Computed values

Task: estimate the PBEsol result for Ga5P4Sb [R3m] (at 6 GPa) (remark: without LO-TO splitting).
Answer: highest phonon wavenumber at q = 0 (without LO–TO splitting) 399 1/cm

Task: estimate the PET-OMAD-S (machine-learned potential) result for Y2In2GaN5 [R-3m] (remark: without LO-TO splitting).
Answer: highest phonon wavenumber at q = 0 (without LO–TO splitting) 570 1/cm

Task: estimate the SevenNet-l3i5 (machine-learned potential) result for Fe2Si [P-3m1, no. 164] (+1% biaxial strain in the (0001) plane, other dimensions held) (remark: without LO-TO splitting).
Answer: highest phonon wavenumber at q = 0 (without LO–TO splitting) 330 1/cm

Task: estimate the r2SCAN result for LiNbO2 [P63/mmc, no. 194] (remark: without LO-TO splitting).
Answer: highest phonon wavenumber at q = 0 (without LO–TO splitting) 715 1/cm

Q: What does r2SCAN give for alpha-Zn2V2O7 [C2/c, no. 15] (+1.5% shear strain between [010] and [100]) (remark: without LO-TO splitting)?
A: The highest phonon wavenumber at q = 0 (without LO–TO splitting) is 980 1/cm.

Q: What does PET-MAD-S 1.6 (machine-learned potential) give for In3GaP2As2 [Amm2, no. 38] (+3.38% shear strain between [100] and [010]) (remark: without LO-TO splitting)?
A: The highest phonon wavenumber at q = 0 (without LO–TO splitting) is 320 1/cm.

Task: estimate the r2SCAN result for Na2Ga2O2SSe [Pm, no. 6] (+1% biaxial strain in the (001) plane) (remark: without LO-TO splitting).
Answer: highest phonon wavenumber at q = 0 (without LO–TO splitting) 702 1/cm

Task: estimate the PET-OMat-S (machine-learned potential) result for Pd2AuIn [P4/mmm, no. 123] (remark: without LO-TO splitting).
Answer: highest phonon wavenumber at q = 0 (without LO–TO splitting) 170 1/cm

Q: What does MACE-MPA-0+D3(BJ) (machine-learned potential) give for MgHgZn3S3Te2 [Cm] (remark: without LO-TO splitting)?
A: The highest phonon wavenumber at q = 0 (without LO–TO splitting) is 332 1/cm.

Task: estimate the PET-OMat-S (machine-learned potential) result for Co4CuAgAl2 [Cmmm, no. 65] (+4.5% biaxial strain in the (001) plane) (remark: without LO-TO splitting).
Answer: highest phonon wavenumber at q = 0 (without LO–TO splitting) 347 1/cm

Task: estimate the r2SCAN result for Cu3PS4 [P-43m, no. 215] (remark: without LO-TO splitting).
Answer: highest phonon wavenumber at q = 0 (without LO–TO splitting) 435 1/cm
Measurements on Cu3PS4 (Pmn21) find a highest zone-centre phonon of 539 cm⁻¹ (298 K, A' mode, IR and Raman).

Q: What does N12-SX give for NaRa2O6Br [Fm-3m, no. 225] (remark: without LO-TO splitting)?
A: The highest phonon wavenumber at q = 0 (without LO–TO splitting) is 667 1/cm.

Task: estimate the PBEsol result for Mg4LaAg [P4/mmm] (remark: without LO-TO splitting).
Answer: highest phonon wavenumber at q = 0 (without LO–TO splitting) 249 1/cm

Q: What does rVV10 give for 1T-SnSe2 [P-3m1, no. 164] (remark: doubtful: it relaxed to a cell whose proportions differ from the given one's by over 8%; without LO-TO splitting)?
A: The highest phonon wavenumber at q = 0 (without LO–TO splitting) is 221 1/cm.

Q: What does HSE06 give for Zr3MoRu2 [P4/mmm, no. 123] (remark: without LO-TO splitting)?
A: The highest phonon wavenumber at q = 0 (without LO–TO splitting) is 278 1/cm.

Q: What does rVV10 give for In3GaS4 [R3m, no. 160] (on the lattice of In3GaSe4) (remark: without LO-TO splitting)?
A: The highest phonon wavenumber at q = 0 (without LO–TO splitting) is 259 1/cm.